Relaxed structures from a DFT study of randomly placed Re atoms on Ni sites in NiAl (Pm-3m); 2.8 per 100 lattice sites, or 6% of the Ni sites

They can include metastable forms, forms that only their symmetry keeps from distorting, and reference structures, such as a clean host or a free molecule. Many lattices were held, and may come from another functional. Learned potentials proposed many of the starting structures, and made any amorphous part.

A periodic cell (106 Al, 100 Ni and 6 Re atoms), relaxed in PBEsol with the lattice free:
212
Lattice="0.0004 -11.5306 5.7405 2.8792 -5.7629 -11.4761 14.3987 2.8819 2.8696" pbc="T T T"
Al 4.335 -7.163 -10.087
Re 2.865 -8.65 -8.622
Ni 5.741 -8.645 -8.636
Re 8.66 -5.757 -8.621
Ni 11.541 -5.764 -8.617
Ni 2.909 -5.744 -8.637
Ni 5.768 -5.699 -8.638
Al 4.281 -13.007 -7.202
Al 4.298 -10.16 -7.195
Al 7.236 -10.103 -7.215
Al 7.206 -7.188 -7.169
Al 10.117 -7.234 -7.157
Al 12.949 -7.229 -7.182
Al 4.31 -7.121 -7.171
Al 4.302 -4.313 -7.161
Al 10.131 -4.301 -7.151
Al 12.959 -4.315 -7.173
Al 15.796 -4.292 -7.203
Al 7.199 -4.307 -7.132
Ni 14.371 -8.679 -5.755
Ni 14.378 -5.795 -5.759
Ni 2.83 -14.43 -5.745
Ni 5.761 -14.436 -5.745
Ni 2.852 -11.586 -5.702
Re 5.76 -11.595 -5.718
Ni 8.666 -11.556 -5.732
Ni 11.492 -11.53 -5.742
Ni 2.872 -8.652 -5.722
Ni 8.664 -8.658 -5.714
Ni 11.493 -8.663 -5.744
Re 5.758 -8.61 -5.723
Ni 11.59 -5.773 -5.719
Ni 2.852 -5.701 -5.688
Ni 5.705 -5.724 -5.697
Ni 8.694 -5.742 -5.724
Ni 2.879 -2.859 -5.717
Ni 5.762 -2.936 -5.737
Ni 8.672 -2.867 -5.716
Ni 11.511 -2.873 -5.746
Ni 14.359 -2.846 -5.74
Al 4.3 -15.831 -4.311
Al 7.196 -15.814 -4.336
Al 4.277 -13.021 -4.256
Al 7.238 -13.013 -4.258
Al 10.104 -12.965 -4.292
Al 12.961 -12.951 -4.307
Al 10.088 -10.099 -4.292
Al 12.951 -10.088 -4.303
Al 15.815 -10.093 -4.312
Al 7.227 -7.166 -4.275
Al 10.099 -7.215 -4.303
Al 12.966 -7.231 -4.296
Al 15.81 -7.241 -4.283
Al 4.305 -4.301 -4.268
Al 7.222 -4.316 -4.293
Al 10.114 -4.331 -4.301
Al 12.947 -4.349 -4.314
Al 15.828 -4.306 -4.305
Al 10.095 -1.432 -4.297
Al 12.92 -1.396 -4.307
Al 15.843 -1.406 -4.32
Al 4.28 -10.107 -4.24
Al 7.241 -10.1 -4.246
Al 4.289 -7.167 -4.25
Al 1.434 -4.276 -4.24
Ni 2.861 -14.433 -2.854
Ni 8.664 -14.402 -2.859
Ni 11.553 -14.38 -2.865
Ni 11.534 -11.52 -2.859
Ni 14.387 -11.525 -2.869
Ni 2.853 -8.656 -2.859
Ni 11.519 -8.649 -2.865
Ni 14.425 -8.632 -2.863
Ni 8.664 -5.769 -2.906
Ni 11.518 -5.801 -2.861
Ni 5.767 -2.892 -2.857
Ni 8.721 -2.906 -2.867
Ni 11.518 -2.89 -2.856
Ni 5.747 -14.425 -2.834
Ni 14.388 -14.387 -2.836
Ni 5.758 -11.571 -2.808
Ni 8.677 -11.564 -2.838
Ni 2.842 -11.543 -2.827
Ni 8.665 -8.655 -2.847
Ni 5.768 -8.628 -2.836
Ni 2.883 -5.756 -2.829
Ni 14.396 -5.775 -2.836
Ni 5.765 -5.7 -2.831
Ni 2.846 -2.885 -2.843
Re 14.384 -2.867 -2.846
Al 4.306 -12.987 -1.414
Al 7.216 -12.992 -1.413
Al 10.104 -12.97 -1.427
Al 15.822 -12.961 -1.428
Al 12.956 -12.948 -1.43
Al 1.42 -10.101 -1.418
Al 4.313 -10.093 -1.432
Al 7.215 -10.097 -1.435
Al 10.099 -10.087 -1.431
Al 12.959 -10.074 -1.438
Al 15.82 -10.099 -1.42
Al 1.432 -7.215 -1.428
Al 4.314 -7.197 -1.432
Al 7.22 -7.188 -1.447
Al 10.089 -7.212 -1.434
Al 12.962 -7.224 -1.425
Al 15.833 -7.219 -1.415
Al 12.929 -4.357 -1.392
Al 1.431 -4.322 -1.413
Al 4.311 -4.319 -1.419
Al 7.235 -4.324 -1.442
Al 10.094 -4.343 -1.43
Al 15.847 -4.343 -1.384
Al 7.249 -1.467 -1.425
Al 1.432 -1.42 -1.427
Al 4.298 -1.448 -1.414
Al 10.09 -1.442 -1.431
Al 12.917 -1.397 -1.386
Ni 5.773 -8.621 -0.065
Ni 2.848 -11.534 -0.009
Ni 5.77 -11.547 -0.034
Ni 8.679 -11.532 -0.015
Ni 11.526 -11.521 0.007
Ni 14.378 -11.502 -0.011
Ni 2.87 -8.657 -0.008
Ni 14.392 -8.658 0.017
Ni 8.652 -8.646 -0.014
Ni 11.525 -8.65 0.004
Ni 2.877 -5.784 0.017
Ni 5.774 -5.76 -0.017
Ni 8.654 -5.774 -0.012
Ni 11.525 -5.782 0
Ni 14.386 -5.799 0.036
Ni 2.903 -2.87 0
Ni 5.773 -2.922 -0.018
Ni 8.655 -2.893 -0.004
Ni 11.496 -2.888 0.026
Ni 14.381 -2.883 0.029
Ni 5.79 0.01 -0.01
Ni 8.692 0.007 -0.003
Ni 11.502 0.019 0.01
Ni 2.834 0.064 -0.013
Ni 14.379 0.028 0.078
Al 4.298 -12.996 1.421
Al 7.243 -13.006 1.419
Al 1.42 -10.092 1.425
Al 4.305 -10.067 1.386
Al 7.234 -10.059 1.389
Al 10.083 -10.073 1.427
Al 12.944 -10.086 1.447
Al 1.422 -7.215 1.406
Al 4.334 -7.218 1.404
Al 7.214 -7.207 1.408
Al 10.085 -7.206 1.423
Al 12.952 -7.224 1.447
Al 1.454 -4.36 1.388
Al 4.319 -4.338 1.424
Al 7.216 -4.339 1.419
Al 10.081 -4.346 1.427
Al 12.943 -4.342 1.434
Al 7.24 -1.476 1.4
Al 10.076 -1.455 1.434
Al 4.304 -1.45 1.396
Al 12.933 -1.435 1.441
Al 10.083 1.47 1.434
Al 12.933 1.467 1.443
Al 1.424 -12.967 1.457
Al 15.819 -10.101 1.451
Ni 2.863 -8.654 2.828
Ni 5.773 -8.638 2.846
Ni 2.892 -5.824 2.833
Ni 5.787 -5.776 2.825
Ni 5.764 -2.898 2.838
Ni 14.372 -2.902 2.811
Ni 11.451 0.004 2.841
Ni 2.868 -11.517 2.863
Re 5.775 -11.526 2.859
Ni 8.666 -11.514 2.864
Ni 11.466 -11.492 2.884
Ni 14.381 -11.511 2.894
Ni 14.382 -8.689 2.882
Ni 8.666 -8.619 2.858
Ni 11.512 -8.635 2.87
Ni 8.651 -5.777 2.857
Ni 11.512 -5.779 2.865
Ni 14.382 -5.779 2.865
Ni 8.662 -2.922 2.858
Ni 11.506 -2.906 2.864
Ni 14.382 0.016 2.854
Al 1.42 -10.067 4.282
Al 4.307 -10.057 4.311
Al 7.246 -10.058 4.312
Al 10.081 -10.064 4.307
Al 12.947 -10.078 4.327
Al 4.356 -7.24 4.263
Al 7.214 -7.199 4.281
Al 10.08 -7.196 4.306
Al 12.955 -7.209 4.308
Al 7.198 -4.337 4.291
Al 10.066 -4.344 4.301
Al 12.939 -4.338 4.283
Al 12.915 -1.466 4.254
Ni 5.811 -8.627 5.735
Ni 8.645 -8.629 5.734
Ni 11.505 -8.631 5.736
Ni 14.409 -8.635 5.746
Ni 11.508 -5.764 5.733
Ni 14.385 -5.728 5.721
Ni 14.361 -2.905 5.692
Al 7.255 -10.056 7.15
Al 12.939 -7.197 7.158
Ni 14.377 -8.609 8.581

A periodic cell (106 Al, 100 Ni and 6 Re atoms), relaxed in PBEsol with the lattice free:
212
Lattice="-2.8767 5.7302 -11.4738 2.8797 -11.4608 -5.7378 -14.4186 -2.8728 0.0049" pbc="T T T"
Al -12.967 -7.165 -15.789
Al -4.348 -7.201 -15.758
Al -10.128 -7.147 -15.828
Al -7.187 -7.144 -15.816
Al -7.215 -4.275 -15.8
Al -1.39 -4.268 -15.765
Al -4.343 -4.247 -15.779
Ni -11.543 -8.632 -14.355
Re -8.671 -8.607 -14.357
Ni -14.403 -5.739 -14.357
Ni -11.548 -5.704 -14.366
Ni -8.658 -5.726 -14.371
Ni -5.765 -5.68 -14.366
Ni -2.877 -5.703 -14.364
Ni -11.533 -2.863 -14.353
Ni -5.76 -2.86 -14.36
Ni 0.069 -5.731 -14.324
Ni -14.409 -2.885 -14.314
Ni -8.648 -2.899 -14.323
Ni -2.872 -2.844 -14.342
Al -4.325 -7.122 -12.963
Al -10.14 -10.06 -12.866
Al -12.963 -10.03 -12.897
Al -12.948 -7.159 -12.919
Al -10.133 -7.136 -12.902
Al -7.222 -7.086 -12.928
Al -1.392 -7.126 -12.94
Al -12.977 -4.312 -12.922
Al -10.098 -4.297 -12.934
Al -7.215 -4.283 -12.925
Al -4.314 -4.291 -12.926
Al -1.415 -4.293 -12.927
Al -15.854 -1.462 -12.917
Al -12.984 -1.445 -12.928
Al -10.078 -1.443 -12.932
Al -7.202 -1.444 -12.919
Al -4.327 -1.446 -12.916
Al -1.432 -1.447 -12.915
Al -7.193 1.411 -12.909
Al -4.321 1.41 -12.912
Ni -8.679 -8.591 -11.476
Re -5.805 -8.595 -11.475
Re -2.829 -8.588 -11.471
Ni 0.033 -8.578 -11.463
Ni -14.4 -5.76 -11.494
Ni -11.53 -5.724 -11.477
Ni -8.685 -5.693 -11.479
Ni -5.788 -5.707 -11.486
Ni -2.863 -5.701 -11.518
Ni 0.044 -5.69 -11.476
Ni -14.418 -2.892 -11.484
Ni -11.539 -2.878 -11.535
Ni -8.655 -2.865 -11.484
Ni -5.743 -2.907 -11.505
Ni -2.871 -2.899 -11.49
Ni -14.421 -0.004 -11.51
Ni -11.543 -0.038 -11.51
Ni -8.651 -0.004 -11.501
Ni -5.755 0.008 -11.483
Ni -2.891 -0.026 -11.508
Ni -11.533 2.849 -11.497
Ni -8.642 2.822 -11.477
Ni -5.746 2.847 -11.451
Ni -2.851 2.832 -11.486
Ni -14.477 2.862 -11.521
Ni -11.526 -8.58 -11.442
Al -12.949 -4.333 -10.063
Al -10.134 -4.31 -10.053
Al -7.187 -4.311 -10.057
Al -4.322 -4.304 -10.05
Al -4.315 -1.457 -10.061
Al -1.471 -1.48 -10.064
Al -12.965 -1.43 -10.08
Al -10.125 -1.424 -10.081
Al -7.16 -1.429 -10.08
Al -15.853 1.422 -10.06
Al -13.017 1.408 -10.094
Al -10.079 1.386 -10.084
Al -4.302 1.413 -10.053
Al -1.459 1.427 -10.081
Al -4.32 -10.056 -9.983
Al -12.971 -10.002 -10.017
Al -10.101 -10.02 -10.018
Al -7.261 -10.044 -9.995
Al -12.966 -7.155 -10.029
Al -10.097 -7.154 -10.034
Al -7.245 -7.125 -10.01
Al -4.32 -7.113 -10.003
Al -1.402 -7.103 -10.013
Al -1.443 -4.291 -10.04
Al -7.187 1.406 -10.046
Al -4.274 4.276 -10.024
Ni -8.662 -11.462 -8.594
Ni -5.775 -11.466 -8.577
Ni -11.542 -11.44 -8.586
Ni -11.533 -8.584 -8.589
Ni -5.793 -8.583 -8.583
Ni -2.857 -8.569 -8.579
Ni -8.685 -8.545 -8.592
Ni 0.029 -8.549 -8.592
Ni -11.53 -5.767 -8.581
Ni -8.661 -5.725 -8.589
Ni -5.751 -5.716 -8.577
Ni -2.889 -5.702 -8.577
Ni 0.004 -5.675 -8.606
Re -14.415 -2.892 -8.595
Re -8.66 -2.861 -8.597
Ni -5.757 -2.875 -8.598
Ni -2.933 -2.897 -8.594
Ni 0.007 -2.885 -8.593
Ni -11.545 -2.847 -8.591
Ni -14.438 -0.021 -8.615
Ni -11.565 0.003 -8.606
Ni -8.627 -0.031 -8.626
Ni -5.694 -0.023 -8.618
Ni -2.882 -0.013 -8.608
Ni -8.664 2.816 -8.628
Ni -5.747 2.84 -8.613
Ni -2.855 2.873 -8.637
Al -10.107 -12.886 -7.183
Al -12.968 -10.006 -7.159
Al -10.089 -10.012 -7.169
Al -7.226 -10.02 -7.17
Al -4.326 -10.013 -7.175
Al -1.456 -9.991 -7.192
Al 1.475 -9.997 -7.2
Al -7.222 -7.149 -7.155
Al -4.333 -7.147 -7.165
Al -1.432 -7.135 -7.164
Al -1.442 -4.303 -7.155
Al -4.307 -1.448 -7.151
Al -10.109 1.344 -7.159
Al -7.187 1.374 -7.205
Al -4.268 1.395 -7.18
Al -12.978 -7.174 -7.141
Al -10.093 -7.158 -7.143
Al -12.954 -4.339 -7.123
Al -10.118 -4.317 -7.116
Al -7.194 -4.309 -7.115
Al -4.333 -4.295 -7.141
Al -1.468 -1.478 -7.137
Al -12.978 -1.423 -7.122
Al -10.132 -1.425 -7.121
Al -7.169 -1.42 -7.131
Al -1.466 1.44 -7.132
Ni -5.744 -11.441 -5.766
Ni -5.784 -8.586 -5.78
Ni -2.907 -8.556 -5.769
Ni -8.665 -11.451 -5.747
Ni -2.885 -11.459 -5.746
Re 0.007 -11.459 -5.74
Ni -11.515 -11.433 -5.741
Ni -11.522 -8.59 -5.732
Ni -8.656 -8.598 -5.722
Ni 0.02 -8.572 -5.739
Ni 0.008 -5.761 -5.724
Ni -11.538 -5.737 -5.716
Ni -8.651 -5.749 -5.692
Ni -5.778 -5.728 -5.72
Ni -2.895 -5.725 -5.722
Ni -14.423 -2.886 -5.704
Ni -11.555 -2.878 -5.658
Ni -2.874 -2.888 -5.715
Ni -0.002 -2.898 -5.701
Ni -8.659 -2.838 -5.703
Ni -5.743 -2.844 -5.691
Ni -11.571 -0.054 -5.691
Ni -14.456 0.017 -5.694
Ni -8.665 -0.014 -5.689
Ni -5.743 -0.029 -5.71
Ni -2.867 -0.042 -5.66
Al -10.094 -10.019 -4.304
Al -7.206 -10.023 -4.321
Al -12.973 -7.19 -4.286
Al -10.102 -7.171 -4.29
Al -7.201 -7.174 -4.295
Al -4.344 -7.17 -4.303
Al -1.446 -7.16 -4.309
Al 1.455 -7.154 -4.3
Al -12.985 -4.332 -4.284
Al -10.089 -4.308 -4.278
Al -7.212 -4.296 -4.283
Al -4.33 -4.315 -4.289
Al -1.437 -4.329 -4.294
Al -4.314 -1.452 -4.27
Al -1.434 -1.463 -4.283
Al -12.999 -1.43 -4.273
Al -10.101 -1.442 -4.262
Al -7.209 -1.444 -4.274
Al -4.283 1.414 -4.255
Al -1.439 1.44 -4.284
Ni -8.653 -5.753 -2.867
Ni -2.889 -5.752 -2.87
Ni -11.545 -5.74 -2.868
Ni -5.768 -5.73 -2.871
Ni 0.001 -5.749 -2.866
Ni -14.406 -2.878 -2.907
Ni -11.554 -2.879 -2.863
Ni -8.657 -2.871 -2.852
Ni -2.88 -2.91 -2.881
Ni -0.007 -2.897 -2.861
Ni -2.874 -0.008 -2.863
Ni -5.755 -2.874 -2.849
Ni -5.778 -0.025 -2.849
Al -12.992 -4.318 -1.453
Al -10.103 -4.304 -1.45
Al -1.413 -1.473 -1.461
Al -7.218 -4.314 -1.45
Al -7.211 -1.45 -1.43
Al -4.335 -1.477 -1.446
Al -10.105 -1.437 -1.432
Ni -14.407 -2.874 -0.015

A periodic cell (106 Al, 100 Ni and 6 Re atoms), relaxed in PBEsol with the lattice free:
212
Lattice="0.0002 -5.7455 11.4976 -8.6385 8.6251 5.752 -11.5068 -8.6156 -2.8733" pbc="T T T"
Al -12.957 -7.176 -1.418
Al -10.092 -7.212 -1.402
Ni -11.514 -8.622 -0.003
Ni -14.399 -5.736 0.007
Ni -11.53 -5.747 0.019
Ni -8.616 -5.74 0.008
Ni -5.739 -2.866 0.007
Ni -8.617 -2.841 -0.003
Ni -0.056 -0.03 0.044
Al -12.964 -7.176 1.423
Al -10.054 -7.181 1.405
Al -15.841 -4.305 1.434
Al -12.955 -4.31 1.436
Al -10.067 -4.302 1.42
Al -7.174 -4.307 1.411
Al -4.308 -4.323 1.432
Al -12.946 -1.442 1.437
Al -10.07 -1.419 1.433
Al -7.186 -1.409 1.425
Al -4.328 -1.422 1.446
Al -4.332 1.457 1.444
Al -1.453 -1.445 1.458
Ni -11.479 -8.591 2.809
Ni -8.619 -8.627 2.841
Ni -11.504 -5.768 2.839
Ni -8.619 -5.726 2.796
Ni -14.408 -2.874 2.846
Ni -8.601 -2.867 2.822
Ni -5.779 -2.878 2.834
Ni -5.746 -5.755 2.857
Ni -14.402 -5.743 2.853
Ni -17.269 -2.866 2.892
Ni -11.497 -2.875 2.851
Ni -2.897 -2.875 2.853
Ni -17.263 -0.009 2.892
Ni -14.332 -0.019 2.9
Ni -11.5 0.024 2.858
Ni -8.637 0.014 2.865
Ni -5.774 0.016 2.871
Ni -2.9 0.031 2.884
Ni -8.658 2.89 2.87
Ni -5.766 2.921 2.866
Al -10.097 -10.064 4.278
Al -12.892 -10.033 4.287
Al -10.068 -7.15 4.259
Al -7.163 -7.167 4.257
Al -12.932 -7.149 4.266
Al -15.835 -4.309 4.307
Al -12.969 -4.328 4.269
Al -10.021 -4.334 4.253
Al -7.187 -4.322 4.279
Al -4.349 -4.342 4.265
Al -18.704 -1.439 4.323
Al -15.814 -1.447 4.318
Al -12.955 -1.431 4.294
Al -10.025 -1.411 4.274
Al -7.205 -1.433 4.288
Al -4.372 -1.407 4.275
Al -1.428 -1.416 4.271
Al -15.794 1.415 4.342
Al -12.933 1.44 4.318
Al -10.068 1.452 4.302
Al -7.211 1.472 4.288
Al -4.349 1.46 4.301
Al -12.927 4.315 4.34
Al -10.092 4.306 4.331
Al -7.214 4.317 4.317
Ni -11.512 -8.571 5.74
Ni -8.597 -5.753 5.746
Ni -5.756 -5.758 5.745
Ni -14.406 -5.736 5.744
Ni -11.493 -5.728 5.739
Re -11.471 -2.883 5.743
Ni -8.583 -2.914 5.742
Ni -5.803 -2.881 5.738
Re -2.907 -2.879 5.737
Ni -14.391 0.011 5.742
Ni -11.485 0.007 5.747
Ni -8.609 0.033 5.733
Ni -5.824 0.036 5.716
Ni -2.907 0.014 5.728
Ni -11.543 -11.504 5.752
Re -14.393 -8.605 5.751
Re -8.629 -8.61 5.75
Ni -17.237 -2.88 5.75
Ni -14.388 -2.908 5.75
Ni -17.257 -0.025 5.765
Ni -11.5 2.835 5.764
Ni -14.36 2.875 5.765
Ni -8.633 2.89 5.751
Ni -5.776 2.884 5.75
Ni -8.645 5.744 5.761
Ni -11.519 5.758 5.8
Al -12.936 -10.058 7.227
Al -10.145 -10.032 7.201
Al -15.857 -7.152 7.222
Al -10.087 -7.151 7.23
Al -7.15 -7.16 7.233
Al -4.301 -7.169 7.201
Al -12.934 -7.145 7.219
Al -15.828 -4.3 7.198
Al -12.959 -4.317 7.218
Al -10.024 -4.337 7.229
Al -7.192 -4.326 7.205
Al -4.349 -4.34 7.222
Al -1.433 -4.348 7.195
Al -18.706 -1.442 7.166
Al -15.815 -1.448 7.181
Al -12.958 -1.423 7.199
Al -10.016 -1.411 7.211
Al -7.206 -1.44 7.188
Al -4.413 -1.433 7.185
Al -15.815 1.435 7.173
Al -12.941 1.427 7.177
Al -10.049 1.435 7.184
Al -7.205 1.46 7.193
Al -4.37 1.471 7.159
Al -10.076 4.305 7.186
Al -7.199 4.315 7.191
Ni -11.521 -11.479 8.642
Re -8.623 -11.483 8.636
Ni -17.274 -5.741 8.615
Ni -14.365 -5.708 8.636
Ni -5.746 -5.743 8.641
Ni -17.303 -2.865 8.611
Ni -11.481 -2.864 8.635
Ni -2.884 -2.875 8.628
Ni -14.369 -0.007 8.583
Ni -11.498 0.019 8.623
Ni -8.598 0.004 8.622
Ni -5.783 0.004 8.629
Ni -11.51 2.844 8.596
Ni -8.646 2.881 8.625
Ni -8.627 5.745 8.605
Ni -14.396 -8.605 8.651
Ni -11.538 -8.587 8.69
Ni -8.623 -8.599 8.651
Ni -5.684 -8.586 8.669
Ni -11.503 -5.765 8.652
Ni -8.633 -5.751 8.671
Ni -2.849 -5.741 8.655
Ni -14.394 -2.865 8.653
Ni -8.614 -2.88 8.666
Ni -5.811 -2.9 8.665
Ni -5.789 2.899 8.66
Al -15.811 -7.196 10.045
Al -18.743 -4.287 10.035
Al -15.808 -4.273 10.046
Al -15.8 -1.446 10.032
Al -12.928 -1.411 10.045
Al -12.955 1.44 10.044
Al -10.065 4.288 10.024
Al -12.953 -10.057 10.08
Al -10.094 -10.023 10.108
Al -7.146 -10.02 10.093
Al -12.959 -7.171 10.089
Al -10.072 -7.169 10.096
Al -7.174 -7.164 10.083
Al -4.295 -7.163 10.094
Al -12.928 -4.299 10.06
Al -10.072 -4.308 10.082
Al -7.198 -4.318 10.097
Al -4.315 -4.308 10.082
Al -1.452 -4.319 10.086
Al -4.347 -1.464 10.094
Al -10.065 -1.412 10.067
Al -7.21 -1.433 10.08
Al -10.071 1.432 10.054
Al -7.209 1.435 10.065
Al -7.213 4.316 10.057
Ni -14.378 -8.636 11.478
Ni -11.508 -8.613 11.537
Re -17.278 -5.735 11.505
Ni -14.374 -5.733 11.506
Ni -11.541 -5.741 11.507
Ni -8.633 -5.728 11.518
Ni -5.743 -5.728 11.513
Ni -2.887 -5.737 11.532
Ni -17.277 -2.86 11.509
Ni -14.308 -2.851 11.477
Ni -11.497 -2.854 11.464
Ni -8.651 -2.86 11.507
Ni -5.772 -2.863 11.505
Ni -2.853 -2.89 11.506
Ni -14.369 0.017 11.495
Ni -11.542 0.049 11.49
Ni -8.643 0.009 11.51
Ni -5.782 -0.018 11.509
Ni -11.524 2.863 11.484
Ni -8.647 2.852 11.481
Ni -8.643 5.75 11.493
Al -15.744 -4.302 12.944
Al -12.93 -4.292 12.936
Al -10.083 -4.288 12.931
Al -7.202 -4.287 12.942
Al -15.739 -1.415 12.945
Al -12.924 -1.41 12.941
Al -10.099 -1.422 12.932
Al -7.222 -1.434 12.943
Al -4.324 -1.439 12.934
Al -10.09 1.435 12.942
Al -7.237 1.409 12.924
Al -15.8 -7.202 12.959
Al -18.787 -4.314 12.965
Ni -14.357 -2.86 14.385
Ni -11.539 -2.859 14.378
Ni -11.51 0.011 14.402
Ni -8.683 -0.016 14.385
Ni -5.776 -0.008 14.379
Ni -8.667 2.871 14.384
Al -10.091 1.43 15.839
Al -7.241 1.41 15.847
